{"compound": "Zr6CoSe2", "space_group": "P31m", "system": "neutral H interstitial, 27-atom cell, from the pure elements", "method": "GGA-PBEsol", "ΔE_f [eV]": -0.43}
{"compound": "triclinic Zr2Cu2P3", "space_group": "P-1", "system": "neutral P_i center, 28-atom cell, from the pure elements", "method": "r2SCAN+SOC", "remark": "doubtful: it includes the strain energy of another functional's geometry", "ΔE_f [eV]": 2.76}
{"compound": "Zr2V3IrGa2", "space_group": "Imm2", "method": "r2SCAN+rVV10", "density of electronic states g(E) within roughly 0.4 eV on either side of the Fermi level [states/eV per atom]": 0.942, "near-E_F spin polarization [%]": 17.37, "largest local spin magnetic moment μ_spin [μB]": 2.157}
{"compound": "rhombohedral CoPt3(11-20) surface", "space_group": "R-3m", "system": "5.4 Å film", "method": "r2SCAN meta-GGA", "vacuum work function [eV]": 5.22}
{"compound": "rhombohedral TiTaC2", "space_group": "R-3m", "method": "r2SCAN meta-GGA", "a-axis length [Å]": 3.117, "c-axis lattice parameter [Å]": 60.80}
{"compound": "tetragonal PdCuZnAl(110) surface", "space_group": "P4mm", "system": "6.4 Å film", "method": "DFT-LDA", "remark": "doubtful: it includes the strain energy of another functional's geometry", "surface energy γ [J m-2]": 1.71}
{"compound": "trigonal LaPtSbO6(11-20) surface", "space_group": "P312", "system": "7.9 Å film", "method": "r2SCAN+rVV10", "EA [eV]": 5.04}
{"compound": "Rh6Zn5B", "space_group": "Immm", "system": "(001) surface, 18.4 Å film", "method": "MACE-MPA-0 (machine-learned potential)", "surface energy γ [J m-2]": 1.50}